[PBEsol] Po2Te3 (R-3m): phonon-limited resistivity at 300 K along the best direction, with spin-orbit coupling = 20.21 μΩ cm, ratio of the highest to the lowest resistivity by direction, with spin-orbit coupling = 1.52, phonon-limited resistivity at 77 K by Ziman's formula, with spin-orbit coupling = 5.17 μΩ cm, rise of the phonon-limited resistivity with temperature at 300 K, with spin-orbit coupling = 0.339 % per K, Drude lifetime of the electrons at 300 K, with spin-orbit coupling = 4.5 fs, plasma energy in PBEsol, with spin-orbit coupling = 6.90 eV
[HSE06] GeOsS (P212121), carriers: electrons: least vertical distance from the electrons' band to the next, near its edge, in HSE06, up to 5 eV = 0.02 eV
[Boltzmann equation in PET-MAD, on a structure that the potential relaxed and DFT didn't] Sc2Pt2BiSb (P-4m2), temperature: 300, grain: 50: share of the lattice thermal conductivity that is tunnelling between modes at 300 K by the Boltzmann equation in a learned potential = 0.42 %, share of the heat-carrying phonons' scattering that is by four-phonon collisions at 300 K by the Boltzmann equation in a learned potential = 6.9 %, free path beyond which half of the heat is carried at 300 K by the Boltzmann equation in a learned potential = 122.0 nm, lattice thermal conductivity along a at 300 K by the Boltzmann equation in a learned potential = 10.31 W/(m K), lattice thermal conductivity along b at 300 K by the Boltzmann equation in a learned potential = 10.31 W/(m K), lattice thermal conductivity along c at 300 K by the Boltzmann equation in a learned potential = 9.34 W/(m K)
[r2SCAN, from the optical spectrum] La2Ni2In (P4/mbm): plasma energy of the free electrons = 3.61 eV
[r²SCAN] ordered Mg0.5Zn0.5Sb2 (P4_1): shear modulus = 18 GPa, Young's modulus = 47 GPa
[r²SCAN] K2H (P-3m1): volume = 37.3 Å³ per atom
[r2SCAN+rVV10 with independent particles and HSE06's gap, at 589 nm] CsGaSnS4 (P2/c): birefringence at 589 nm, if that lies below the direct gap = 0.035, refractive index at 589 nm, if that lies below the direct gap = 2.17
[r²SCAN] Y5Mg4In17Sn4N30 (P3), temperature: 300, grain: 50: lattice thermal conductivity in its best direction at 300 K by the Boltzmann equation in r2SCAN = 16.21 W/(m K), mean lattice thermal conductivity with one isotope of each element at 300 K by the Boltzmann equation in r2SCAN = 14.74 W/(m K), share of the heat-carrying phonons' scattering that is by four-phonon collisions at 300 K by the Boltzmann equation in r2SCAN = 4.0 %, free path beyond which half of the heat is carried at 300 K by the Boltzmann equation in r2SCAN = 129.9 nm, lattice thermal conductivity along a at 300 K by the Boltzmann equation in r2SCAN = 16.21 W/(m K), lattice thermal conductivity along b at 300 K by the Boltzmann equation in r2SCAN = 16.21 W/(m K)
[r²SCAN] NaLiBeF4 (Cmcm): density = 2.66 g/cm³, cohesive energy = 4.70 eV/atom
[r²SCAN] Mg3W2Mo3N10 (P6_3/mmc): magnetic moment = 0.00 μB per atom
[HSE06] calcite-type GaBO3 (R-3c): formation energy = -2.23 eV per atom
[r²SCAN] VO2F (Cc): bulk modulus = 32 GPa